{"compound": "SrS2 (strontium disulfide)", "space_group": "#139", "method": "r²SCAN", "calculated density [g/cm3]": 3.143, "mean NN distance [Å]": 2.443, "lattice parameter a [Å]": 4.056, "cell parameter along the c axis [Å]": 9.745, "average S-site bond length (first coordination sphere) [Å]": 2.134}
{"compound": "CoAl (cobalt aluminide)", "space_group": "#166", "system": "ferromagnetic configuration", "method": "r²SCAN", "DOS within ~0.4 eV of E_F [states/eV per atom]": 0.671, "spin polarization P close to the Fermi level [%]": -51.78, "maximum site-projected spin moment [Bohr magnetons]": 1.261}